First-principles data

[rev-vdW-DF2 + harmonic transition-state theory] S diffusion from a deeper to a shallower site at Si/Ti-terminated TiSi(210), axes b < c < a, 1.0 S atoms/nm², from its most stable site up to 2.15 Å deep to that on the surface (remark: not checked against measurements; metastable, as a structure with a displaced host atom lies over 1 eV lower; the saddle leads to a state with a displaced host atom): log₁₀(k/s⁻¹) at 200 °C = 10.9, log₁₀(k/s⁻¹) at 300 °C = 11.2, log₁₀(k/s⁻¹) at 400 °C = 11.5